DFT results

clean W(110), O atom (bonded to C and Hf, and to W of the surface; one of 3 alike) of intact adsorbed Hf(OMe)4, adsorbed at an areal density of 0.88/nm² by RPBE ΔSCF on r²SCAN+rVV10 geometries (remark: not checked against measurements) -> core-level O 1s binding-energy shift (relative to O bonded to C and Hf in gaseous Hf(OMe)4, after adding the adsorbate-free surface's work function) -0.39 eV
amorphous Ga2O3, Ga atom (with a share of the trapped electrons; neighbours O at 1.81, 1.91 and 1.96 Å; nearest metal Ga at 2.48 Å; 1.55 Å from the defect) at an O vacancy (charge 0; the missing O was bonded to 4 Ga; nearest metals Ga at 1.5 Å, Ga at 1.8 Å, Ga at 2.3 Å, Ga at 2.3 Å and Ga at 3.4 Å) by HSE06 on r²SCAN geometries (remark: such values missed their lab check; a learned potential made the glass) -> ⁷¹Ga quadrupole coupling C_Q (eQV_zz/h) -34.6 MHz, η (EFG) 0.27
the reaction C2H2* → 2 CH* on Mo(321) by RPBE//rev-vdW-DF2 -> forward activation barrier from the adsorbed reactant 1.46 eV, apparent activation energy relative to the gas-phase reactant -1.69 eV
interstitial H2 in a-InGaZnO with In:Ga:Zn = 2:3:1, site-averaged next to voids, Fermi level at Ec, reference state: gaseous H2 by DFT (r2SCAN) (remark: a learned potential made the glass; not checked against measurements) -> energy to form the defect with net charge 0 and H2 intact 0.16 eV
amorphous HfO2 with 6.7 OH/nm², HfI4 adsorbed on a full inhibitor layer of acetylacetone (enol) (bound by Hacac + OH* → C5H7O2* + H2O; 3.3 per nm²), 1.19 nm² supercell by transition-state theory on r²SCAN+rVV10 (remark: not checked against measurements; one patch of a glass that a learned potential made; the adsorbed precursor has a lower state, perhaps behind a barrier; with estimated vibrations) -> log10 of the rate constant for non-dissociative desorption in s⁻¹ at 150 °C 12.4
a free-standing (10-10) film of 8 cation layers cut from α (corundum, R-3c) Al2O3, indexed on a 4.8 × 4.8 × 13.0 Å cell, bare by r²SCAN on r²SCAN+rVV10 geometries (remark: not checked against measurements) -> surface formation energy (mean of both faces) 2.4 J/m², energy relative to the bulk α (corundum, R-3c) phase 573.7 meV per cation, absolute value of the vacuum-level discontinuity across the film 0.00 eV
rutile-phase TiO2 with 1 substitutional Zr on the Ti sublattice per 8-formula-unit supercell, fully strained epitaxial (101) film on MoO2, P1 phase, ideal rutile axes by DFT (PBEsol) (remark: the same calculation in r2SCAN+rVV10 missed its lab check; for one orientation of the dopants; the cell is polar, so this may be a frozen ferroelectric's response; r2SCAN+rVV10 missed a lab check of how strain shifts anatase's soft mode; undoped rutile TiO2 comes out much too soft) -> ω_soft (E ∥ a) 73 cm-1, soft-mode frequency along the b axis 47 cm-1, wavenumber of the soft transverse optical phonon polarised along c 73 cm-1, relative contribution of the soft mode to the lattice dielectric constant along a 0.31, soft-mode fraction of the ionic dielectric constant along b 0.32, Δε_soft/ε_ion along c 0.14
Si-O bond breaking by HF(aq) in SiO2 modeled as a Si(OSiH3)(OH)F-OSiH3 cluster, with 3 extra explicit water molecules and 1 M etchant, via an associative route by LC-ωPBE-D3(BJ)/SMD//B3LYP-D4 (remark: this method missed its lab check) -> Gibbs energy of activation at 25 °C taken as the largest increase from the reactants or any preceding minimum 48.8 kJ mol⁻¹, log10(k_Eyring/s⁻¹) per bond at 25 °C with 1 mol/L etchant 4.3